Simulation summary

Formula; Space group; System; Method; Remark; Axial hyperfine parameter b of ⁹¹Zr (defined by A∥ = a + 2b) [MHz]
m-zirconium(IV) oxide; -; defect pair of N at the O position and La at the Zr position, charge +1, spin 1/2, on the O site with 3 Zr at a mean 2.09 Å, about C1 symmetry, nucleus: Zr with 7 O at 2.04 to 2.31 Å, 3.15 Å from the atom with the most spin; r2SCAN on HSE06 geometries; "the isotropic part lacks core polarization; in a test radical the isotropic part was over 25% off the all-electron value"; -2.76
ordered Hf0.5Zr0.5O2; Pc, No. 7; defect pair of Ga at the Hf position and Al at the Hf position, polar orthorhombic phase, Hf and Zr in alternate (001) planes, charge -1, spin 1/2, about C1 symmetry, nucleus: Zr with 7 O at 2.02 to 2.31 Å, 2.22 Å from the atom with the most spin; DD-PBE0 on HSE06 geometries; "this charge is never the stable one; the isotropic part lacks core polarization"; -0.52
ZrSiO4; I41/amd; La on Zr's site next to N on O's site, charge +1, spin 1/2, about C1 symmetry, nucleus: Zr with 8 O at 2.08 to 2.33 Å, 4.25 Å from the atom with the most spin; PBEsol on HSE06 geometries; "a lower, rearranged state exists; the isotropic part lacks core polarization"; -3.11